We ran transition-state theory on r2SCAN+rVV10 on SiHCl3 adsorbed on amorphous SiO2 with 4.1 OH per nm² (1.45 nm² cell, gas at 10 Pa) (remark: not checked against measurements; one patch of a glass that a learned potential made; the slab has a lower form) and found that its common logarithm of the fraction of sites occupied by the intact molecule at equilibrium at 250 °C, disregarding reactions is -6.8.
When Zr-site Bi (Bi_Zr) in ferroelectric orthorhombic zirconia is calculated with r²SCAN, the shortest Bi–O bond length, q = +1 is 2.07 Å and the off-centre displacement of the Bi atom at charge +1 is 0.05 Å.
We ran HSE06 (relaxed in HSE06) on interstitial F in a non-crystalline In-Ga-Zn mixed oxide (In:Ga:Zn = 5:1:3 by moles of metal) (site occupied as fluoride at defect charge -1, F bound 1.99 Å from Ga and 2.21 Å from In, electron chemical potential at the CBM, ½F2 reference state) (remark: a learned potential made the glass; not checked against measurements; one site in one model) and found that its formation energy at charge -1 is -2.82 eV.
We ran ωB97M-V//ωB97X-D3(BJ) on gaseous SiH3Br (name: bromosilane) and found that its Br 4p character of the vertically ionized orbital is 85 %, its H 1s character of the vertically ionized orbital is 13 % and its RMS radius of the orbital vacated by vertical ionization is 1.6 Å.
When anatase TiO2:Y,F (1 Y replacing Ti, 1 F replacing O, 16-formula-unit cell) (minimum-energy configuration among those examined, at zero applied stress) is calculated with r2SCAN+rVV10 (remark: this method missed its lab check; the rutile cell can't hold a distortion that may lower it; these methods wrongly put other TiO2 phases below rutile), the total-energy difference (this phase minus rutile) is -3.2 meV per formula unit.
When SiH2N(CH3)2 adsorbed on Si-terminated IrSi(011) (axes b < a < c) is calculated with rev-vdW-DF2 (remark: some starts fell apart, so it may be short-lived), the longest silicon-hydrogen bond length in the adsorbate is 1.70 Å.
We ran rev-vdW-DF2 on the elementary step Rh(acac)2* + H* → Rh(acac)* + acacH* over Rh(111) (Hacac: acetylacetone (enol), acac: acetylacetonate) (remark: this method puts whole depositions too far uphill) and found that its ΔE_rxn (species adsorbed separately) is 0.91 eV.
We ran PBE0-D3(BJ) on gaseous MoOCl4 and found that its dipole moment of the molecule, μ is 0.14 D, its highest occupied molecular orbital (HOMO) energy is -8.86 eV, its calculated ΔE_HOMO-LUMO is 3.27 eV, its ZPE is 23.4 kJ mol⁻¹, its S°_298 is 379 J/(mol K) and its ω of the strongest IR band (harmonic) is 414 cm⁻¹.
When an O atom (neighbours Ga at 1.85 Å (which has 5 O), Ga at 1.89 Å (5 O), Ga at 1.89 Å (5 O); 3.82 Å from the defect) at an O vacancy holding one H (charge -1; as H on metal; the missing O was bonded to 2 Ga and 1 Zn; nearest metals Ga at 1.2 Å, Ga at 1.8 Å, Zn at 2.5 Å, Ga at 3.3 Å and Ga at 3.3 Å) in amorphous Ga-Zn oxide (Ga:Zn = 5:1) is calculated with HSE06 on r2SCAN geometries (remark: such values missed their lab check; a learned potential made the glass; metals trap two of the electrons, and in HSE06 such forms are almost never as stable as charge +1; the sign means little, as η is near 1), the ¹⁷O NMR quadrupolar coupling parameter C_Q is 3.97 MHz and the electric field gradient asymmetry parameter is 0.91.
We ran transition-state theory with Eckart tunneling on PBE0-D3(BJ)//ωB97X-D3(BJ) on the gas-phase ligand-exchange reaction IrF6 + TiCl4 → IrClF5 + TiCl3F (remark: not checked against measurements; strong spin-orbit coupling is left out) and found that its log10(k∞/cm³ molecule⁻¹ s⁻¹) at 100 °C is -27.4, its log10(k∞/cm³ molecule⁻¹ s⁻¹) at 200 °C is -24.4, its log10(k∞/cm³ molecule⁻¹ s⁻¹) at 300 °C is -22.5 and its log10(k∞/cm³ molecule⁻¹ s⁻¹) at 400 °C is -21.1.
We ran GGA-PBEsol on NaCl-type AlN with 16.7% Mg and 16.7% Si substitution on the cation sublattice (fully relaxed, single Al32Mg8Si8N48 SQS) (remark: not checked against measurements) and found that its lattice constant a is 4.058 Å.
We ran rev-vdW-DF2//r2SCAN+rVV10 on the etch step Cl(g) → Cl (on its neighbour Si), with none of the surface's bonds parted (the first reaction of Cl• near the Si-Si back bond of (*Si)2SiCl2; once the site has reacted with 1 HCl) on (2×1) Si(100) with H on every dimer atom, one each (1.18 nm² surface cell) (remark: r2SCAN+rVV10 missed its lab check on barriers; a barrierless path may exist; another bond may react more easily; its electronic state is in doubt; semilocal DFT tends to lower or remove radicals' barriers; the etchant has already bound at the start; the saddle may be that of another motion; without the halogen atom's spin-orbit coupling) and found that its ΔETS (relative to the separated reactants) is -1.55 eV.
We ran transition-state theory on r2SCAN+rVV10 on the reaction RuCpEt(CO)2 → Ru(C5H5)Et(CO)* + CO* (RuCpEt(CO)2 = dicarbonyl(cyclopentadienyl)(ethyl)ruthenium) on bare Ru(0001) surface (cell footprint 1.01 nm², gas pressure set to 10 Pa) (remark: this method missed its lab check on sticking probabilities) and found that its lg(r_net / s⁻¹) per site, competing pathways excluded, T = 150 °C is 4.2, its lg(r_net / s⁻¹) per site, competing pathways excluded, T = 250 °C is 4.2, its lg(r_net / s⁻¹) per site, competing pathways excluded, T = 350 °C is 4.1 and its lg(r_net / s⁻¹) per site, competing pathways excluded, T = 450 °C is 4.1.
When the reaction N-H* + Hf(OtBu)4 → N-Hf(OtBu)3* + tBuOH (Hf(OtBu)4 = tetrakis(tert-butoxo)hafnium) at a full inhibitor layer of acetylacetone (enol) (bound by Hacac + NH2* → C5H7O2* + NH3; 3.4 per nm²), less one molecule per cell, on a-Si3N4 with 4.3 NH2/nm² and 4.3 NH/nm² (1.16 nm² supercell) is calculated with optB88-vdW//r2SCAN+rVV10 (remark: not checked against measurements; a higher saddle may lie on the way; crowded by its periodic images; its edge-sharing tetrahedra may be unusually reactive; one patch of a glass that a learned potential made; the slab has a lower form), the surface reaction barrier starting from the adsorbed state is 3.94 eV.
When initially bare wurtzite ZnO(10-10), after adsorbing 8.9 HCl per nm² (1.34 nm² cell) is calculated with r2SCAN+rVV10 (remark: a rebuilt layer, which a real surface needn't reach), the valence band maximum of the slab's upper half relative to vacuum is -7.82 eV and the E_CBM − E_vac for the slab's top half is -5.95 eV.
We ran r2SCAN ΔSCF on a Ti atom (bonded to 1 O at 1.98 Å and 5 N at 2.09 to 2.14 Å; 2.2 Å from the defect's centre; in the electrode's outer plane) at an O vacancy (2.0 Å into the monoclinic ZrO2(010) from the electrode's outer plane) in a stack of monoclinic ZrO2(010) slab contacted on both sides by TiN(001), with a surplus of 5.5 O atoms nm⁻² (remark: atoms' shifts narrowly missed their lab check; one small model of the interface; includes a wider rearrangement of the stack; atoms move off their sites; the defect has rebonded away from its first site) and found that its Ti 2p core-level shift relative to the same atom in the defect-free structure is -0.53 eV.
When CCHCHCC* → CHCHCC* + C* on Mo(111) is calculated with harmonic transition-state theory on rev-vdW-DF2 (remark: this method missed its lab check on barriers; a much lower path may exist), the log10 kf(200 °C) in s⁻¹ is 0.5, the log10 kf(300 °C) in s⁻¹ is 2.7, the log10 kf(400 °C) in s⁻¹ is 4.3 and the log10 of the reverse reaction rate per site in s⁻¹ at unit coverages and 300 °C is 3.2.
We ran ωB97X-D3(BJ) on gaseous Ta(OEt)5⁻ (doublet, anion of: pentaethoxotantalum) (remark: the ion is at best metastable) and found that its ZPE is 9.533 eV.
When an In atom (with a share of the trapped electrons; neighbours O at 2.11, 2.26, 2.28 and 2.52 Å; nearest metal Ga at 2.64 Å; 2.87 Å from the defect) at interstitial H (charge -1; as a hydroxyl; nearest metals Ga at 2.4 Å, Ga at 2.4 Å, In at 2.6 Å, In at 2.7 Å and In at 2.9 Å) in a-InGaZnO4 cooled at a rate of 3 × 10¹² K/s is calculated with r²SCAN (remark: such values missed their lab check, which had only other elements; a learned potential made the glass; metals trap two of the electrons, and in HSE06 such forms are almost never as stable as charge +1), the QCC C_Q for In-115 is -417 MHz and the electric field gradient asymmetry parameter is 0.65.
We ran transition-state theory on optB88-vdW//r2SCAN+rVV10 on the reaction Hf(MeCp)2Me2 → Hf(MeCp)2Me* + Me* (Hf(MeCp)2Me2 = dimethylbis(methylcyclopentadienyl)hafnium) on amorphous HfO2 with 6.7×10¹⁴ OH/cm² (cell footprint 1.19 nm², gas pressure set to 10 Pa) (remark: r2SCAN+rVV10 missed its lab check on sticking probabilities; a lower path may exist; crowded by its periodic images; one patch of a glass that a learned potential made; other bonds change too; the product can fall back, so it assumes a further step that takes 1 s; with estimated vibrations) and found that its lg(r_net / s⁻¹) per site, competing pathways excluded, T = 150 °C is -7.0, its lg(r_net / s⁻¹) per site, competing pathways excluded, T = 250 °C is -5.3, its lg(r_net / s⁻¹) per site, competing pathways excluded, T = 350 °C is -6.8 and its lg(r_net / s⁻¹) per site, competing pathways excluded, T = 450 °C is -8.0.
When O diffusion along the coincidence interface of Cu(111) with Ta-terminated WC-type TaN(0001) (surface cell ratio 4:3, misorientation 30°, ε1 = -0.6% and ε2 = -0.6% in TaN) is calculated with GGA-PBEsol (remark: the same calculation in r2SCAN missed its lab check; an idealized interface), the activation energy for migration of interstitial O along [-101] is 1.53 eV and the activation energy for migration of interstitial O along [1-21] is 1.53 eV.
When the reaction Hf(NMe2)4 → C8H23HfN4* + H* (by C-H scission; Hf(NMe2)4 = tetrakis(dimethylamido)hafnium) at a full inhibitor layer of (diethylamino)trimethylsilane (bound by SiMe3(NEt2) → SiC7H18N* + ½ H2; 2.0 per nm²) on bare W(110) surface (1.48 nm² supercell) is calculated with r2SCAN+rVV10 (remark: an unconfirmed saddle; the inhibitors move aside, over an unknown barrier), the length of the reacting C–H bond in the transition-state structure is 1.60 Å, the length of the reacting H–W bond in the transition-state structure is 2.08 Å and the length of the reacting C–W bond in the transition-state structure is 2.35 Å.
When the gas-phase dissociation TaMe⁺ → Ta⁺ + CH3 is calculated with ωB97M-V//ωB97X-D3(BJ) (remark: not checked against measurements; an atom's spin-orbit lowering may be too small), the D(0 K) is 3.18 eV.
When β-Ga2O3 (C2/m) with Hf on 1.67% of the Ga sites (6.3×10²⁰ cm⁻³) (periodic array of neutral dopants, site beside 6 O, at the undoped r2SCAN lattice) is calculated with r²SCAN (remark: not checked against measurements), the direction-averaged linear strain of the lattice at zero stress is 0.292 %, the lattice strain along a if the cell were freed is 0.351 %, the lattice strain along b if the cell were freed is 0.278 %, the lattice strain normal to a and b if the cell were freed is 0.248 %, the linear lattice strain per unit dopant concentration is 4.61 Å^3 and the calculated band gap change due to dopant-induced lattice strain alone is -0.070 eV.
When the reaction Ir* + 2 HCl(g) + CO(g) → IrCl2(CO)(g) + H2(g) at the added Ir atom (originally bonded to 3 Ir) on adatom-bearing Ir(111) (1.59 nm² surface cell) is calculated with r2SCAN+rVV10 (remark: not checked against measurements), the net reaction energy per atom removed is -0.92 eV.
We ran ωB97M-V//ωB97X-D3(BJ) on gaseous GaMePh⁻ (anion of: methyl(phenyl)gallium) and found that its multiplicity of the most stable spin state is 1.
We ran DD-r2SCAN on the As–O complex (As_C–O_C) in diamond (carbon) (global-minimum configuration found for each charge state) and found that its lowest principal value of the elastic dipole tensor for q = +1, EF = E_VBM (positive = expansive) is 8.0 eV, its intermediate principal double-force moment of the defect (elastic dipole, positive = expansive), charge +1, Fermi level at the top of the valence band is 34.3 eV and its P_max(q = +1, EF = E_VBM), largest eigenvalue of the elastic dipole tensor (positive = expansion) is 66.3 eV.
When the formation of atomic Cu and SiH3Cl from CuCl and SiH3 by gas-phase abstraction is calculated with PW6B95-D3(BJ)//ωB97X-D3(BJ) (remark: the same calculation in ωB97M-V missed its lab check on activation energies), the enthalpy of the doublet transition state relative to the separated reactants at 298 K is -78.1 kJ mol⁻¹.
When an O atom (bonded to 2 In and 2 Zn; 3.83 Å from the defect) at interstitial H (charge +1; as a hydroxyl; nearest metals Zn at 2.5 Å, In at 2.5 Å, In at 2.6 Å, Ga at 2.7 Å and In at 3.1 Å) in amorphous In-Ga-Zn-O (In:Ga:Zn = 2:1:1) is calculated with LAK on r2SCAN geometries (remark: such values missed their lab check; a learned potential made the glass), the ¹⁷O NMR quadrupolar coupling parameter C_Q is 1.54 MHz.
When a Ga atom (bonded to 4 O; 3.73 Å from the defect) at an O vacancy holding one H (charge -1; as H on metal; the missing O was bonded to 2 Ga and 1 Zn; nearest metals Ga at 1.9 Å, Zn at 1.9 Å, Ga at 2.4 Å, Zn at 3.2 Å and Ga at 3.3 Å) in a-GaZnO (Ga:Zn = 1:1) is calculated with HSE06 on r2SCAN geometries (remark: such values missed their lab check; a learned potential made the glass; metals trap two of the electrons, and in HSE06 such forms are almost never as stable as charge +1), the ⁷¹Ga quadrupole coupling constant (C_Q) is 15.9 MHz.
When a Zn atom (bonded to 5 O at 1.90 to 2.19 Å) in amorphous In-Ga-Zn oxide (In:Ga:Zn = 1:3:6) (defect-free, quenched sample 3) is calculated with r²SCAN (remark: such values missed their lab check; a learned potential made the glass), the C_Q (e²qQ/h) of ⁶⁷Zn is 25.6 MHz and the electric field gradient asymmetry parameter is 0.02.
When the reaction Sc(OCH3)* + F* + CH3OH(g) → Sc(OCH3)2* + HF(g) at a top Sc atom (originally bonded to 5 F) on ScF3(100) at its fivefold site (1.62 nm² cell) is calculated with HSE06-D3(BJ)//r2SCAN+rVV10 (remark: not checked against measurements), the ΔE of ligand uptake is 0.57 eV.